With optB88-vdW//PBE0-D3(BJ), we obtain for the gas-phase reaction Mo(CH2CHCH2)4 → MoH(CH2CHCH2)3 + CH2CCH2 (remark: not checked against measurements) a molar enthalpy of reaction at 298 K of 191.4 kJ/mol.
Calculations on the gas-phase reaction Si(CH3)3(NHSi(CH3)3) + cyclo[NHSiH2NHSiH2] → Si(CH3)3(NHSiH2NHSiH2NHSi(CH3)3) (second reactant: a molecular model of a silazane ring of two Si; surface modeled: silicon nitride) with ωB97M-V//ωB97X-D3(BJ) (remark: not checked against measurements; a structure keeps a stray imaginary mode) yield an enthalpy change from reactants to products at 298 K of -110.2 kJ/mol, a ΔGr at 1 bar and 100 °C of -48.3 kJ/mol, a ΔGr at 1 bar and 200 °C of -30.3 kJ/mol, a ΔGr at 1 bar and 300 °C of -12.3 kJ/mol and a ΔGr at 1 bar and 400 °C of 5.7 kJ/mol.